DFT results

| Crystal | Space group | Functional | Energy of formation [eV per atom] |
|---|---|---|---|
| PdCo₃O₆ | P2/m | DFT (r2SCAN) | -1.00 |
| Au₂Mg₃ | I4/mmm | DFT (r2SCAN) | -0.52 |
| Bi₂La₄O | I4/mmm | r2SCAN+rVV10 | -1.61 |
| TiNiF₆ | R-3 | r2SCAN+U | -3.15 |